Computed values

Task: estimate the hybrid DFT (HSE06) result for As on Si's site next to Pt on Si's site in diamond cubic Si (Fd-3m) (in its lowest form at each charge).
Answer: lowest eigenvalue of the elastic dipole tensor in charge state +1, with the Fermi level at the VBM (positive for lattice expansion) -6.0 eV, intermediate principal double-force moment of the defect (elastic dipole, positive = expansive), charge +1, Fermi level at the top of the valence band -6.0 eV and largest principal value of the elastic dipole tensor in charge state +1 with the Fermi level at the VBM (positive for lattice expansion) 12.0 eV

Q: What does hybrid DFT (HSE06) give for Se on As's site next to interstitial H in zinc-blende GaAs (F-43m) (in its lowest form at each charge) (remark: the pair may not be bound)?
A: The lowest eigenvalue of the elastic dipole tensor in charge state +2, with the Fermi level at the VBM (positive for lattice expansion) is 6.6 eV, the intermediate principal double-force moment of the defect (elastic dipole, positive = expansive), charge +2, Fermi level at the top of the valence band is 7.2 eV and the largest principal value of the elastic dipole tensor in charge state +2 with the Fermi level at the VBM (positive for lattice expansion) is 10.9 eV.

Q: What does DFT (r2SCAN) give for a Ca–vacancy defect pair (Ca_B–Va_B) in cubic BN (at the lowest point of the migration energy curve) (remark: not checked against measurements)?
A: The lowest eigenvalue of the elastic dipole tensor in charge state -4, with the Fermi level at the VBM (positive for lattice expansion) is 27.5 eV, the intermediate principal double-force moment of the defect (elastic dipole, positive = expansive), charge -4, Fermi level at the top of the valence band is 57.3 eV and the largest principal value of the elastic dipole tensor in charge state -4 with the Fermi level at the VBM (positive for lattice expansion) is 64.8 eV.

Q: What does hybrid DFT (HSE06) give for a Cl–P defect pair (Cl_C–P_Si) in 4H-SiC (P63mc, #186) (charge-state-specific ground-state geometry) (remark: not checked against measurements)?
A: The lowest eigenvalue of the elastic dipole tensor in charge state +1, with the Fermi level at the VBM (positive for lattice expansion) is 13.5 eV, the intermediate principal double-force moment of the defect (elastic dipole, positive = expansive), charge +1, Fermi level at the top of the valence band is 16.3 eV and the largest principal value of the elastic dipole tensor in charge state +1 with the Fermi level at the VBM (positive for lattice expansion) is 19.3 eV.